Simulation summary

a-SiO2 surface, OH coverage 4.1 nm⁻², reaction O-H* + O-SiH2I* → (O)2SiH2* + HI (later ligand exchange; following O-H* + SiH2I2 → O-SiH2I* + HI; the grafted Si is bonded to one O of the surface), 1.45 nm² surface cell / rev-vdW-DF2//r2SCAN+rVV10 (remark: r2SCAN+rVV10 missed its lab check on barriers; one patch of a glass that a learned potential made) / ΔE‡ 0.69 eV / reverse activation energy from the adsorbed products 0.80 eV
otherwise clean Si(001)-2×1, strained by −3.0% in its plane, reaction SiH2Cl* → SiH2* + Cl* (decomposition of an adsorbed fragment; the group's Cl moves to a surface Si atom that is three or more bonds from its site, and its Si atom bonds to a surface Si atom that is two bonds from its site) at the two atoms of one dimer (Si-SiH2Cl and Si-Cl), 2.22 nm² cell / RPBE//r2SCAN+rVV10 (remark: r2SCAN+rVV10 missed its lab check on barriers; a state with two lone dangling bonds may have a lower, spin-polarized form) / ΔE‡ 0.70 eV / reverse barrier 0.89 eV
amorphous HfO2 with 6.7×10¹⁴ OH/cm², reaction O-H* + MoO2Cl2 → O-MoOCl2(OH)*, 1.19 nm² supercell / optB88-vdW//r2SCAN+rVV10 (remark: r2SCAN+rVV10 missed its lab check on barriers; a higher saddle may lie on the way; one patch of a glass that a learned potential made) / activation barrier from the adsorbed state 0.41 eV / TS energy relative to separated reactants -1.28 eV
β-Si3N4(0001) slab carrying 6.0 OH and 6.0 NH surface groups per nm², reaction O-H* + Hf(NO3)4 → O-Hf(NO3)3* + HNO3, 1.50 nm² supercell / rev-vdW-DF2//r2SCAN+rVV10 (remark: r2SCAN+rVV10 missed its lab check on barriers; includes a surface proton's move; the slab has a lower form) / activation barrier from the adsorbed state 1.03 eV